{"compound": "defect stannite ZnGa2Se4", "space_group": "I-42m", "method": "r2SCAN", "magnetic moment [μB/atom]": 0.0}
{"compound": "KBiSe₂", "space_group": "R3̄m", "method": "r2SCAN+rVV10", "magnetic moment [μB/atom]": 0.0}
{"compound": "wurtzite-derived Zn₂PN₃", "method": "r2SCAN", "magnetic moment [μB/atom]": 0.0}